* tetragonal Ga2InNi9 (P4/mmm): r2SCAN imaginary part of the interband dielectric function at 0.5 eV 41, imaginary part of the interband dielectric function at 0.75 eV 67, imaginary part of the interband dielectric function at 1 eV 65, imaginary part of the interband dielectric function at 1.25 eV 53, imaginary part of the interband dielectric function at 1.5 eV 42, imaginary part of the interband dielectric function at 2 eV 23
* tetragonal Pt5HfSc4 (P4/mmm): r2SCAN imaginary part of the interband dielectric function at 0.5 eV 23, imaginary part of the interband dielectric function at 0.75 eV 9.2, imaginary part of the interband dielectric function at 1 eV 8.9, imaginary part of the interband dielectric function at 1.25 eV 7.8, imaginary part of the interband dielectric function at 1.5 eV 7.9, imaginary part of the interband dielectric function at 2 eV 6.3
* TaVB (Pnma): r2SCAN imaginary part of the interband dielectric function at 0.5 eV 72, imaginary part of the interband dielectric function at 0.75 eV 51, imaginary part of the interband dielectric function at 1 eV 35, imaginary part of the interband dielectric function at 1.25 eV 29, imaginary part of the interband dielectric function at 1.5 eV 27, imaginary part of the interband dielectric function at 2 eV 23
* monoclinic Ta5TiC3 (C2/m): r2SCAN imaginary part of the interband dielectric function at 0.5 eV 44, imaginary part of the interband dielectric function at 0.75 eV 31, imaginary part of the interband dielectric function at 1 eV 24, imaginary part of the interband dielectric function at 1.25 eV 19, imaginary part of the interband dielectric function at 1.5 eV 18, imaginary part of the interband dielectric function at 2 eV 19
* tetragonal AlCu7La2 (P-4m2): r2SCAN imaginary part of the interband dielectric function at 0.5 eV 128, imaginary part of the interband dielectric function at 0.75 eV 57, imaginary part of the interband dielectric function at 1 eV 41, imaginary part of the interband dielectric function at 1.25 eV 32, imaginary part of the interband dielectric function at 1.5 eV 20, imaginary part of the interband dielectric function at 2 eV 13
* hexagonal In6Au3Ba2 (P-62m): r2SCAN imaginary part of the interband dielectric function at 0.5 eV 67, imaginary part of the interband dielectric function at 0.75 eV 65, imaginary part of the interband dielectric function at 1 eV 48, imaginary part of the interband dielectric function at 1.25 eV 26, imaginary part of the interband dielectric function at 1.5 eV 20, imaginary part of the interband dielectric function at 2 eV 17
* monoclinic Rh4SiB (C2/c): r2SCAN imaginary part of the interband dielectric function at 0.5 eV 97, imaginary part of the interband dielectric function at 0.75 eV 68, imaginary part of the interband dielectric function at 1 eV 46, imaginary part of the interband dielectric function at 1.25 eV 36, imaginary part of the interband dielectric function at 1.5 eV 28, imaginary part of the interband dielectric function at 2 eV 18
* tetragonal GaVNi2 (I4/mmm): r2SCAN imaginary part of the interband dielectric function at 0.5 eV 70, imaginary part of the interband dielectric function at 0.75 eV 47, imaginary part of the interband dielectric function at 1 eV 34, imaginary part of the interband dielectric function at 1.25 eV 22, imaginary part of the interband dielectric function at 1.5 eV 17, imaginary part of the interband dielectric function at 2 eV 20
* monoclinic Ba4SI4 (C2/m): r2SCAN+rVV10 imaginary part of the interband dielectric function at 0.5 eV 9.2, imaginary part of the interband dielectric function at 0.75 eV 5.5, imaginary part of the interband dielectric function at 1 eV 7.5, imaginary part of the interband dielectric function at 1.25 eV 4.0, imaginary part of the interband dielectric function at 1.5 eV 2.0, imaginary part of the interband dielectric function at 2 eV 0.91
* cubic Cu4PdCa (F-43m): r2SCAN imaginary part of the interband dielectric function at 3 eV 10, imaginary part of the interband dielectric function at 5 eV 5.4
* tetragonal Rh3NiSc4 (P4/mmm): r2SCAN imaginary part of the interband dielectric function at 3 eV 7.6, imaginary part of the interband dielectric function at 5 eV 13
* MgNi6As4 (P-6m2): r2SCAN imaginary part of the interband dielectric function at 3 eV 12, imaginary part of the interband dielectric function at 5 eV 8.6
* orthorhombic ZnPd2Y6 (Immm): r2SCAN imaginary part of the interband dielectric function at 3 eV 8.1, imaginary part of the interband dielectric function at 5 eV 5.9
* hexagonal GaAg2Mg (P6_3/mmc): r2SCAN imaginary part of the interband dielectric function at 0.5 eV 51, imaginary part of the interband dielectric function at 0.75 eV 34, imaginary part of the interband dielectric function at 1 eV 17, imaginary part of the interband dielectric function at 1.25 eV 13, imaginary part of the interband dielectric function at 1.5 eV 17, imaginary part of the interband dielectric function at 2 eV 20
* Mg2Ag8Zn (Imm2): r2SCAN imaginary part of the interband dielectric function at 3 eV 4.1, imaginary part of the interband dielectric function at 5 eV 3.2
* hexagonal VGaS2 (P-6m2): r2SCAN imaginary part of the interband dielectric function at 0.5 eV 52, imaginary part of the interband dielectric function at 0.75 eV 41, imaginary part of the interband dielectric function at 1 eV 34, imaginary part of the interband dielectric function at 1.25 eV 19, imaginary part of the interband dielectric function at 1.5 eV 13, imaginary part of the interband dielectric function at 2 eV 17